CuGaAl4Se8 (P-42m) / DFT (r2SCAN) / ⟨q_Bader⟩(Cu): 0.42 e / ⟨q_Bader⟩(Ga): 1.08 e / ⟨q_Bader⟩(Al): 2.21 e / ⟨q_Bader⟩(Se): -1.29 e
K2Bi2PaS6 (C2/m) / r²SCAN+rVV10 / magnetic moment: 0.09 μ_B/atom
SrCaCu2O4 (Amm2) / DFT (r2SCAN) / C11: 263 GPa / C12: 34.0 GPa / C13: 117 GPa / C22: 123 GPa / C23: 57.5 GPa / C33: 270 GPa
Ti2MnPt2CuGa2 (P-4m2) / DFT (r2SCAN) / absolute value of the nuclear quadrupole coupling constant of manganese: 2.28 MHz / max. NQR freq. (Mn): 0.685 MHz / Cu-site Vzz: 0.02 ×10²¹ V/m² / Ga-site Vzz: -1.75 ×10²¹ V/m² / electric field gradient asymmetry η at the gallium nucleus: 0.47 / absolute value of the nuclear quadrupole coupling constant of gallium: 7.25 MHz
C14H13N3OS (P-1) / r²SCAN+rVV10 shifted to the HSE06 gap / lowest photon energy with direct absorption coefficient α_dir ≥ 1 μm⁻¹: 3.71 eV / calculated E_onset − Eg: 0.28 eV / lowest photon energy with direct absorption coefficient α_dir ≥ 10 μm⁻¹: 4.06 eV / α_direct at λ = 589 nm: 0.00 per μm / ideal solar cell efficiency for a 0.5 μm thick absorber with direct absorption only: 0.7 %
Hf2MnNi9 (P4/mmm) / DFT (r2SCAN) / Fermi-level density of states: 0.39 per eV per atom
BaSrTi2OSe2F2 (I4mm) / DFT (r2SCAN) / Ba-site Vzz: -2.43 ×10²¹ V/m² / electric field gradient asymmetry η at the barium nucleus: 0.00 / absolute value of the nuclear quadrupole coupling constant of barium: 13.8 MHz / max. NQR freq. (Ba): 6.92 MHz / Sr-site Vzz: 2.24 ×10²¹ V/m² / electric field gradient asymmetry η at the strontium nucleus: 0.00
TaVB3 (Cmcm) / DFT (r2SCAN) / incompressibility: 304 GPa